DFT (r2SCAN) gives O12P3RbSn4 (#219) a calculated density of 3.914 g/cm^3, a mean nearest-neighbour (NN) spacing of 1.726 angstrom, an a-axis length of 14.21 angstrom and a Rb–neighbour distance averaged over the 12 closest atoms of 2.956 angstrom.
DFT (PBEsol) predicts that Mn4Pt5Ni7 (Cmm2) has a calculated density of 13.43 g/cm^3, a mean nearest-neighbour (NN) spacing of 2.540 angstrom, an a-axis length of 7.266 angstrom, a b of 7.405 angstrom, a c-axis lattice parameter of 7.381 angstrom and a Mn–neighbour distance averaged over the 12 closest atoms of 2.600 angstrom.
DFT (PBE) predicts that ordered YSc0.5In1.5N3 (#6) has a calculated density of 5.777 g/cm^3, a mean nearest-neighbour (NN) spacing of 2.187 angstrom, an a-axis length of 6.667 angstrom, a b of 4.849 angstrom, a c-axis lattice parameter of 6.672 angstrom and a conventional unit cell angle β of 119.8 degrees.
DFT (PBE) gives Cs2Pd3Se4 (#69) a calculated density of 5.352 g/cm^3, a mean nearest-neighbour (NN) spacing of 2.779 angstrom, an a-axis length of 6.643 angstrom, a b of 11.28 angstrom, a c-axis lattice parameter of 14.93 angstrom and a Pd–neighbour distance averaged over the 4 closest atoms of 2.490 angstrom.
DFT (PBE) gives O3TiY (#161) a calculated density of 5.034 g/cm^3, a mean nearest-neighbour (NN) spacing of 2.064 angstrom, an a-axis length of 5.482 angstrom, a c-axis lattice parameter of 14.05 angstrom, an Y–neighbour distance averaged over the 6 closest atoms of 2.303 angstrom and a Ti–neighbour distance averaged over the 6 closest atoms of 2.061 angstrom.
DFT (PBE) predicts that Pb3S2SnTe2 (#123) has a calculated density of 7.082 g/cm^3, a mean nearest-neighbour (NN) spacing of 3.122 angstrom, an a-axis length of 4.434 angstrom, a c-axis lattice parameter of 12.64 angstrom, a S–neighbour distance averaged over the 6 closest atoms of 3.143 angstrom and a Te–neighbour distance averaged over the 6 closest atoms of 3.143 angstrom.
DFT (PBEsol) gives ordered Sn0.75Si0.25 (#115) a calculated density of 5.190 g/cm^3, a mean nearest-neighbour (NN) spacing of 2.676 angstrom, a Si–neighbour distance averaged over the 4 closest atoms of 2.638 angstrom and a Sn–neighbour distance averaged over the 4 closest atoms of 2.741 angstrom.
DFT (PBE) gives ordered Rb0.75Na0.25H (#221) a calculated density of 2.387 g/cm^3, a mean nearest-neighbour (NN) spacing of 2.910 angstrom, an a-axis length of 5.820 angstrom, a Na–neighbour distance averaged over the 6 closest atoms of 2.910 angstrom and a Rb–neighbour distance averaged over the 6 closest atoms of 2.910 angstrom.